Compound, Space group, Case, Theory, Remark, Result
PtPdSi2, P2_1/m, "Al_{Si} (site 1 of 2), ε_biaxial = -2%, strain plane (100) in the ordered-cell basis, Al doping level 6.25%", DFT (PBEsol), -, lattice constant a 5.674 Å; lattice constant b 3.480 Å; lattice constant c 5.864 Å; mean distance from the doped site to its 8 nearest neighbours 2.605 Å; change in volume per atom 0.079 %
BaPtGa3, I4mm, "Ga_{Pt} (q = 0), 25-atom cell, μi = μi(pure element)", PET-OMat-S (machine-learned potential), -, formation energy 0.77 eV
FeSi, Pm-3m, "Sn substituting for Fe, 6.25% Sn", DFT (PBEsol), -, density of states within about 0.4 eV of the Fermi level 0.649 states/eV per atom; spin polarisation near the Fermi level 12.18 %; net spin moment of the cell 1.214 μB; largest spin moment on one atom 0.305 μB
Co3PtPd2, -, "slab cut parallel to the (100) plane, around 11 Å in thickness, indices relative to the ordered structure's axes, outermost Pd exchanged for Ni", HISS, -, theoretical band gap 0.00 eV
SrLaAuSTe2, Cmcm, "V_{Au} (q = 0), periodic cell with 36 atoms", hybrid DFT (HSE06), -, theoretical widest gap near the Fermi level 1.418 eV; theoretical gap between filled and empty levels 0.000 eV
Ge3Si5, P-4m2, "P substituting for Si (next to 2 Ge and 2 Si), 1 in 20", DFT (r2SCAN), -, substitution energy 0.42 eV
La3Al3TlSn2, Cm, -, optB88-vdW, doubtful: it includes the strain energy of another functional's geometry, energy of mixing from La3Tl4Sn2 and La3Al4Sn2 in the C2/m structure 33.63 meV/atom
PdF5, C2/c, "H_{i} (q = 0), 36-atom host supercell, Pd-rich regime", DFT-LDA, doubtful: it includes the strain energy of another functional's geometry, formation energy -3.45 eV